DFT results

Compound  Symmetry  System  measured  Functional  Remark  Computed band gap [eV]
TaTi5C4Si2  P3m1  -  -  HSE  -  0.0
Ca3Sc2O6  I4/mmm  on the lattice of Ca3Al2O6  -  DD-RSH-CAM  -  6.1
Ba2MgH6  Fm-3m  -  -  DD-RSH-CAM  -  4.1
Fe3Co4Ge  P4/mmm  at 8 GPa  -  HSE  -  0.0
PdCuSc2  Fm-3m  on the lattice of PdCuAl2  -  DFT-LDA  -  0.0
AgIn2Ga  Cm  on the lattice of AgIn2Sn  -  HSE  -  0.0
Mo3Rh2Ni  P-6m2  -  -  vdW-DF-cx  -  0.0
In3Ga3Al2Sb8  R3m  -  -  GGA-PBEsol  -  0.0
InGa4As5  R3m  -  Ga0.8In0.2As (alloy, F-43m): band gap 1.13 eV (film, 300 K, direct, epitaxial single crystal on (100) GaAs, n = 1e17 to 1e18 cm-3, electroreflectance)  DD-PBE0+SOC  -  0.3
beta-cristobalite-type germanium dioxide  I-42d  -1.2% uniaxial strain along [001]  unstrained GeO2 (rutile, P42/mnm): optical gap 5.35 eV (direct-allowed transition)  mBJ  doubtful: differences from other cells or methods may come from unequal k-meshes, smearings or other settings  6.6
Al4BNAs4  R3m  on the lattice of Al4BNP4  -  HSE  -  0.4
TiCu3  Fm-3m  -  -  MS-PBEl  -  0.0
cadmium telluride (CdTe)  -  -  band gap 1.47 eV (300 K)  B3PW91  -  1.8
Ge4PbC3  P3m1  -  -  DFT-LDA  -  0.0
Lu2CuAl3  Cm  -  -  HSE12s  -  0.0
LaInZnSn  Pmmm  -  -  r²SCAN+SOC  -  0.0